PBE+D3(BJ) predicts that NbWS3Te (space group Pmm2) (+1.6% uniaxial strain along [001]) (remark: doubtful) has an electronic density of states near the Fermi level (within about 0.4 eV) of 0.456 states/eV per atom. revPBE+D3(BJ) predicts that In3Al3N2As4 (space group P3m1) has an electronic density of states near the Fermi level (within about 0.4 eV) of 0.117 states/eV per atom.